Calculated properties

Crystal; Symmetry; System; Functional; Computed smallest direct gap [eV]
tetragonal MgSc2ZrN4; No. 121; -; mBEEF; 2.920
monoclinic Li5InO4; No. 10; -; GW (G0W0@r2SCAN); 5.863
orthorhombic InGaAlAs3; No. 44; on the lattice of InGaAlP3; HSE06; 1.966
cubic Ag3SO4F; No. 215; at 8 GPa; PBEsol; 1.727